R-3 ZnSnF6(01-12) on P21 HfZrO4(10-2) [ferroelectric hafnia (210)] by r2SCAN+rVV10 with HSE06 band edges -> VBM of ZnSnF6 relative to HfZrO4 -2.41 eV, CBM of ZnSnF6 relative to HfZrO4 -1.80 eV
YF3(101)/YOF(0001) junction by r2SCAN+rVV10 with HSE06 band edges -> VBM of YF3 relative to YOF -2.93 eV, CBM of YF3 relative to YOF 0.722 eV
hexagonal ZnS(10-10) [4H polytype]/ZrS2(0001) junction by r2SCAN+rVV10 with HSE06 band edges -> VBM of ZnS relative to ZrS2 0.489 eV, CBM of ZnS relative to ZrS2 2.26 eV
Sb(01-15) on a SrCu2O2(101) substrate by r2SCAN+rVV10 (remark: this method failed a lab check: work of separation) -> separation work 0.627 J/m2